## wurtzite AlN (P63mc), Be on Al's site next to a vacancy of Al, charge -1, spin 3/2, about Cs symmetry, nucleus: Al with 4 N at 1.85 to 1.90 Å, 3.79 Å from the atom with the most spin, mean of 2 alike
HSE06 hybrid DFT results
remark: a state with opposed spins is lower; the ground state is unsure; the isotropic part lacks core polarization
a_iso(²⁷Al): -7.34 MHz
axial part b of the aluminum-27 hyperfine interaction (A∥ = A_iso + 2b): 0.45 MHz